According to MS0, the (11-20) surface of IrRh₂Pt (R-3m) (5.4 Å film) has a N(E) within ~0.2 eV of E_F of 1.832 states/eV per atom.
According to SOGGA, the (11-20) surface of LaRu (P6₃/mmc) (7.3 Å film) has a N(E) within ~0.2 eV of E_F of 0.730 states/eV per atom.
According to r²SCAN, the (11-20) surface of RbWCl₆ (R-3m) (9.5 Å film) has a N(E) within ~0.2 eV of E_F of 1.503 states/eV per atom.
At the SOGGA level, the (10-10) surface of Cu₂SnBi (P-3m1) (11.0 Å film) shows a N(E) within ~0.2 eV of E_F of 0.329 states/eV per atom.
According to r²SCAN, In3Ga2PSb4 (R3m) has a N(E) within ~0.2 eV of E_F of 0.067 states/eV per atom.
At the r²SCAN level, Hf3RhCo2 (Cmmm) shows a N(E) within ~0.2 eV of E_F of 1.021 states/eV per atom.
According to SG4, the (10-10) surface of Zr₂MoB₆ (P6/mmm) (13.9 Å film) has a N(E) within ~0.2 eV of E_F of 0.402 states/eV per atom.
According to HSE06, CaCoNi₂Ga₄ (R-3m) has a N(E) within ~0.2 eV of E_F of 0.388 states/eV per atom.